Calculated properties

LDA predicts that AuNbZr2 (P4/mmm, #123) has a density of states within about 0.2 eV of the Fermi level of 1.011 states/eV per atom and a mean Fermi velocity of 3.699 10⁵ m/s.
PBEsol gives the (10-10) surface of NbAu2 (P6/mmm) (4.0 Å film) a density of states within about 0.2 eV of the Fermi level of 1.278 states/eV per atom.